Crystal & System & Method & Remark & Result \\
\hline
Pca21-phase Hf₀.₅Zr₀.₅O₂ with strontium on 3.12% of its cation sites, 1.56% of its O sites vacant to compensate and a further 1.56% vacant without compensation & stress-free, one quasi-random Zr16Hf15SrO62 cell, uniform polarization reversal through the tetragonal structure & GGA-PBEsol & not checked against measurements & energy barrier to polarisation reversal, ΔE_b 52.7 meV per formula unit; energy of the switched state relative to the initial state, with the dopant sites unchanged 28.2 meV per formula unit; c-axis spontaneous polarization, half the polarization change on switching 48.9 μC/cm2 \\
B on Mo's site in amorphous MoN & mean over sites & PBEsol on r2SCAN geometries & not checked against measurements; a learned potential made the glass; other atoms move most in some hops; only 1 site gave a value; sites were chosen for an easy hop of the host's atom & difference in vacancy-mediated diffusion activation energy from Mo self-diffusion, taken as barrier difference less vacancy binding energy -0.22 eV \\